## Mg2Zn5O7 in R3m, rhombohedral, neutral Li interstitial defect, 42 atoms per supercell
DFT-r2SCAN results
maximum displacement of a host atom from its unrelaxed position: 0.178 angstrom

## InGa3Se4 in P3m1, trigonal, neutral native Se interstitial, 32 atoms per supercell
PBE+D3(BJ) results
maximum displacement of a host atom from its unrelaxed position: 1.212 angstrom

## Al2Se3 in R3, rhombohedral, neutral native Al interstitial, 40 atoms per supercell
DFT-PBEsol results
maximum displacement of a host atom from its unrelaxed position: 0.785 angstrom

## BaSb2O6 in P-31m, trigonal, neutral native Sb interstitial, 27 atoms per supercell
DFT-PBEsol results
maximum displacement of a host atom from its unrelaxed position: 0.929 angstrom

## Cd3BeS2Se2 in Cmm2, orthorhombic, neutral F interstitial defect, 32 atoms per supercell
DFT-r2SCAN results
maximum displacement of a host atom from its unrelaxed position: 2.037 angstrom

## akimotoite (MgSiO3) in R-3, rhombohedral, neutral H interstitial defect, 40 atoms per supercell
DFT (LDA) results
maximum displacement of a host atom from its unrelaxed position: 0.559 angstrom

## Hf3ZrO8 in I-42m, tetragonal, neutral native O interstitial, 24 atoms per supercell
DFT-PBEsol results
maximum displacement of a host atom from its unrelaxed position: 0.916 angstrom

## Ag, neutral N interstitial defect, 27 atoms per supercell
DFT-PBE results
maximum displacement of a host atom from its unrelaxed position: 0.126 angstrom

## vacancy-ordered double perovskite Rb2PtI6, neutral native I interstitial, 36 atoms per supercell
DFT-PBE results
maximum displacement of a host atom from its unrelaxed position: 0.108 angstrom

## ZrSiC2 in R3m, rhombohedral, neutral O interstitial defect, 28 atoms per supercell
DFT-PBEsol results
maximum displacement of a host atom from its unrelaxed position: 0.553 angstrom

## AlCl3 in C2/m, monoclinic, neutral Li interstitial defect, biaxially strained by +2.4% in the (001) plane, cell of 32 atoms
PBE+D3(BJ) results
maximum displacement of a host atom from its unrelaxed position: 0.071 angstrom

## Se in P3121, trigonal, neutral O interstitial defect, 27 atoms per supercell
DFT-PBEsol results
maximum displacement of a host atom from its unrelaxed position: 0.481 angstrom

## ZrSiTe in P4/nmm, tetragonal, neutral B interstitial defect, 24 atoms per supercell
DFT-PBEsol results
maximum displacement of a host atom from its unrelaxed position: 0.165 angstrom

## Ga4TeSe2S in P3m1, trigonal, neutral H interstitial defect, 32 atoms per supercell
PBE+D3(BJ) results
maximum displacement of a host atom from its unrelaxed position: 0.392 angstrom

## GaAlInN3 in P3m1, neutral N interstitial, 24-atom cell
DFT-PBEsol results
maximum displacement of a host atom from its unrelaxed position: 0.676 angstrom

## K5AuPAs in P63mc, neutral As vacancy, 32-atom cell
DFT (LDA) results
maximum displacement of a host atom from its unrelaxed position: 0.479 angstrom

## PtCuAl4 in R-3m, neutral C interstitial, 24-atom cell
DFT-r2SCAN results
maximum displacement of a host atom from its unrelaxed position: 0.700 angstrom

## zeta′-Au5Sn, neutral native Au interstitial, 24 atoms per supercell
DFT-PBEsol results
maximum displacement of a host atom from its unrelaxed position: 0.785 angstrom

## Ge3C in P63mc, hexagonal, neutral native C interstitial, 32 atoms per supercell
DFT-PBEsol results
maximum displacement of a host atom from its unrelaxed position: 0.671 angstrom

## CaMg2 in P63/mmc, neutral Mg vacancy (6-fold site), 36-atom cell
DFT-r2SCAN results
maximum displacement of a host atom from its unrelaxed position: 0.043 angstrom

## LiCu3O2 in R-3m, rhombohedral, neutral native O interstitial, 24 atoms per supercell
DFT-PBEsol results
maximum displacement of a host atom from its unrelaxed position: 0.613 angstrom

## Ag3AsO4 in P-43n, cubic, neutral Xe interstitial defect, 32 atoms per supercell
DFT-r2SCAN results
maximum displacement of a host atom from its unrelaxed position: 0.998 angstrom

## wurtzite GaN in P63mc, neutral Cu interstitial, 36-atom cell
DFT-PBEsol results
maximum displacement of a host atom from its unrelaxed position: 0.137 angstrom

## In7AlN8 in P-42m, tetragonal, neutral N-site vacancy (next to 1 Al), 32 atoms per supercell
DFT-PBE results
maximum displacement of a host atom from its unrelaxed position: 0.369 angstrom

## W2S3Se in P3m1, trigonal, neutral F interstitial defect, 24 atoms per supercell
rev-vdW-DF2 results
maximum displacement of a host atom from its unrelaxed position: 0.491 angstrom

## orthorhombic PdSe2 in Pbca, orthorhombic, neutral Cu interstitial defect, 24 atoms per supercell
rVV10 results
maximum displacement of a host atom from its unrelaxed position: 0.696 angstrom

## TaMoN2 in P-3m1, trigonal, neutral C interstitial defect, 36 atoms per supercell
DFT-PBE results
maximum displacement of a host atom from its unrelaxed position: 0.883 angstrom

## Ti2CN in R-3m, rhombohedral, neutral O interstitial defect, 28 atoms per supercell
DFT-PBE results
maximum displacement of a host atom from its unrelaxed position: 0.217 angstrom

## 1T-HfSe2, neutral Cu interstitial defect, 27 atoms per supercell
PBE+D3(BJ) results
maximum displacement of a host atom from its unrelaxed position: 0.032 angstrom

## ScTi3N4 in Pm-3m, cubic, neutral native N interstitial, 32 atoms per supercell
DFT-PBE results
maximum displacement of a host atom from its unrelaxed position: 0.653 angstrom

## Li2NbSbO6 in R3, rhombohedral, neutral native Li interstitial, 40 atoms per supercell
DFT-PBE results
maximum displacement of a host atom from its unrelaxed position: 0.483 angstrom

## GaAs in P3m1, neutral Cu interstitial, 36-atom cell
DFT-PBE results
maximum displacement of a host atom from its unrelaxed position: 0.090 angstrom